{"compound": "Au₂CdSnS₄", "space_group": "I4̄2m", "method": "PBEsol", "remark": "without LO-TO splitting", "highest zone-center phonon [cm⁻¹]": 308}
{"compound": "AgCu₂I₄", "space_group": "P4̄2m", "system": "+1.2% isotropic strain within the (001) plane", "method": "GFN1-xTB (tight binding)", "remark": "without LO-TO splitting", "highest zone-center phonon [cm⁻¹]": 189}
{"compound": "Hg2Ge2P3As", "space_group": "C2", "method": "r2SCAN", "remark": "without LO-TO splitting", "highest zone-center phonon [cm⁻¹]": 371}
{"compound": "AuZnGa", "space_group": "P-62m", "method": "PBEsol", "remark": "without LO-TO splitting", "highest zone-center phonon [cm⁻¹]": 195}